Calculated properties

When an O atom (bonded to 2 In, 1 Ga and 1 Zn; 3.53 Å from the defect) at an O vacancy (charge 0; the missing O was bonded to 1 In and 3 Ga; nearest metals Ga at 1.8 Å, Ga at 2.3 Å, Ga at 2.3 Å, In at 2.4 Å and Ga at 3.6 Å) in InGaZnO4 in the amorphous state is calculated with r2SCAN (remark: such values missed their lab check; a learned potential made the glass; it may ionize in a larger cell), the quadrupole coupling C_Q of ¹⁷O is -2.92 MHz and the field-gradient asymmetry η is 0.37.